Calculated properties

Task: estimate the r2SCAN result for an O vacancy with added S near the interface of amorphous SiO2 on amorphous InGaZnO4 (1.3 Å into the amorphous InGaZnO4 from interface 1) (remark: one site in one model; a lower structure may be missing; includes a wider rearrangement of the stack; not checked against measurements).
Answer: passivation reaction energy (negative if exothermic) exchanging atoms with orthorhombic S8 (Fermi level at mid-gap of amorphous InGaZnO4) 0.61 eV and passivation energy, H$_{2}$S in and H$_{2}$ out, exothermic < 0, Fermi level at amorphous InGaZnO$_{4}$ mid-gap 0.89 eV

Task: estimate the HSE06 result for a threefold-coordinated Si atom (neighbors Ge, O and Si) with S added near the interface of HfO$_{2}$/SiO$_{2}$ on Si$_{0.75}$Ge$_{0.25}$(001) biaxially strained to match Si (0.6 Å into Si$_{0.75}$Ge$_{0.25}$ from interface 1 (top (001) face of Si$_{0.75}$Ge$_{0.25}$, in contact with SiO$_{2}$)) (remark: one site in one model; the site was built around H, so may be tight; a lower structure may be missing; not checked against measurements).
Answer: passivation reaction energy (negative if exothermic) exchanging atoms with orthorhombic S8 (Fermi level at mid-gap of Si0.75Ge0.25) -0.80 eV and passivation reaction energy (negative if exothermic) from H2S, releasing H2 (Fermi level at mid-gap of Si0.75Ge0.25) -0.37 eV

Task: estimate the r2SCAN result for an O vacancy with added S near the interface of amorphous Al2O3 on amorphous InGaZnO4 (1.5 Å into the amorphous InGaZnO4 from interface 1) (remark: one site in one model; a nearby site is lower; a lower state of another sort isn't counted; a lower structure may be missing; not checked against measurements).
Answer: passivation reaction energy (negative if exothermic) exchanging atoms with orthorhombic S8 (Fermi level at mid-gap of amorphous InGaZnO4) 0.00 eV and passivation energy, H$_{2}$S in and H$_{2}$ out, exothermic < 0, Fermi level at amorphous InGaZnO$_{4}$ mid-gap 0.28 eV